DFT results

Task: estimate the DFT-r2SCAN result for rhombohedral TlY(BO3)2 (space group #148).
Answer: calculated band gap 2.9 eV

Task: estimate the DFT-r2SCAN result for Ti2RuPt (space group P4/mmm).
Answer: interband ε2 (3 eV) 24 and interband ε2 (5 eV) 14